r2SCAN + spin-orbit coupling gives BiInTa2O8 (P-1) a valence-band spin splitting Δ_v of 0.00 meV, a k-linear spin-splitting coefficient of the valence band of 0.00 eV Å, a magnitude of the conduction-band spin splitting of 0.00 meV and a spin-splitting parameter α of the conduction band of 0.00 eV Å.
r2SCAN + spin-orbit coupling gives InTaO₄ (Cmmm) a valence-band spin splitting Δ_v of 0.00 meV, a k-linear spin-splitting coefficient of the valence band of 0.00 eV Å, a magnitude of the conduction-band spin splitting of 0.00 meV and a spin-splitting parameter α of the conduction band of 0.00 eV Å.
r2SCAN + spin-orbit coupling predicts that LaCu3S3 (R-3) has a valence-band spin splitting Δ_v of 0.00 meV, a k-linear spin-splitting coefficient of the valence band of 0.00 eV Å, a magnitude of the conduction-band spin splitting of 0.00 meV and a spin-splitting parameter α of the conduction band of 0.00 eV Å.
r2SCAN + spin-orbit coupling predicts that C₆H₃Ag₂ClO₄S (P2₁/c) has a valence-band spin splitting Δ_v of 0.00 meV, a k-linear spin-splitting coefficient of the valence band of 0.00 eV Å, a magnitude of the conduction-band spin splitting of 0.00 meV and a spin-splitting parameter α of the conduction band of 0.00 eV Å.
r2SCAN + spin-orbit coupling gives AgICl2 (C2/m) a valence-band spin splitting Δ_v of 0.00 meV, a k-linear spin-splitting coefficient of the valence band of 0.00 eV Å, a magnitude of the conduction-band spin splitting of 0.00 meV and a spin-splitting parameter α of the conduction band of 0.00 eV Å.
r2SCAN + spin-orbit coupling predicts that In₂Se₃ (Cc) has a valence-band spin splitting Δ_v of 0.00 meV, a k-linear spin-splitting coefficient of the valence band of 0.08 eV Å, a magnitude of the conduction-band spin splitting of 0.00 meV and a spin-splitting parameter α of the conduction band of 0.10 eV Å.
r2SCAN + spin-orbit coupling predicts that Ag₂Pd(NO₂)₄ (P2₁/c) has a valence-band spin splitting Δ_v of 0.00 meV, a k-linear spin-splitting coefficient of the valence band of 0.00 eV Å, a magnitude of the conduction-band spin splitting of 0.00 meV and a spin-splitting parameter α of the conduction band of 0.00 eV Å.
r2SCAN + spin-orbit coupling predicts that Rb2NaAlSb2 (Ibam) has a valence-band spin splitting Δ_v of 0.00 meV, a k-linear spin-splitting coefficient of the valence band of 0.00 eV Å, a magnitude of the conduction-band spin splitting of 0.00 meV and a spin-splitting parameter α of the conduction band of 0.00 eV Å.
r2SCAN + spin-orbit coupling predicts that WSCl4 (P-1) has a valence-band spin splitting Δ_v of 0.00 meV, a k-linear spin-splitting coefficient of the valence band of 0.00 eV Å, a magnitude of the conduction-band spin splitting of 0.00 meV and a spin-splitting parameter α of the conduction band of 0.00 eV Å.
r2SCAN + spin-orbit coupling gives SrBe2N2 (I4/mcm) a valence-band spin splitting Δ_v of 0.00 meV, a k-linear spin-splitting coefficient of the valence band of 0.00 eV Å, a magnitude of the conduction-band spin splitting of 0.00 meV and a spin-splitting parameter α of the conduction band of 0.00 eV Å.
r2SCAN + spin-orbit coupling gives AuScOSe (P2221) a valence-band spin splitting Δ_v of 14 meV, a magnitude of the conduction-band spin splitting of 13 meV and a spin-splitting parameter α of the conduction band of 0.08 eV Å.
r2SCAN + spin-orbit coupling predicts that K2NbF7 (P21/c) has a valence-band spin splitting Δ_v of 0.00 meV, a k-linear spin-splitting coefficient of the valence band of 0.00 eV Å, a magnitude of the conduction-band spin splitting of 0.00 meV and a spin-splitting parameter α of the conduction band of 0.00 eV Å.
r2SCAN + spin-orbit coupling predicts that KCa₄(BO₃)₃ (Ama2) has a valence-band spin splitting Δ_v of 0.00 meV and a magnitude of the conduction-band spin splitting of 0.00 meV.
r2SCAN + spin-orbit coupling gives Rb₃As₂Br₉ (P-3m1) a valence-band spin splitting Δ_v of 0.00 meV, a k-linear spin-splitting coefficient of the valence band of 0.00 eV Å, a magnitude of the conduction-band spin splitting of 0.00 meV and a spin-splitting parameter α of the conduction band of 0.00 eV Å.
r2SCAN + spin-orbit coupling gives fibrous red phosphorus (P) a valence-band spin splitting Δ_v of 0.00 meV, a k-linear spin-splitting coefficient of the valence band of 0.00 eV Å, a magnitude of the conduction-band spin splitting of 0.00 meV and a spin-splitting parameter α of the conduction band of 0.00 eV Å.
r2SCAN + spin-orbit coupling predicts that C14H11NO (P21) has a valence-band spin splitting Δ_v of 0.00 meV and a magnitude of the conduction-band spin splitting of 0.00 meV.